| Formula | Space group | measured | Functional | Superconducting temperature by isotropic Eliashberg theory in r2SCAN [K] |
|---|---|---|---|---|
| ZrGe2 (zirconium digermanide) | Cmcm, orthorhombic | superconducting temperature = 0.3 K (oC12 (ZrSi2)) | isotropic Eliashberg theory in r²SCAN | 0.0 |